DFT results

compound & symmetry & system & method & remark & σ_n(T = 300 K) for direct multiphonon capture of an electron at a defect of charge +1 [cm²] & hole trapping cross-section at 300 K, direct multiphonon mechanism, trap charge 0 before capture [cm²] \\
\hline
InGaZnO4 & P2/m & Au-on-Ga substitution (AuGa), with its cations ordered, net spin 1 μB at charge +1 and 0 μB at charge 0 & r²SCAN + one-dimensional multiphonon theory with HSE06 coupling & other routes probably dominate; such values missed their lab check badly, and real capture can be far faster & 2e-19 & 2.5e-20 \\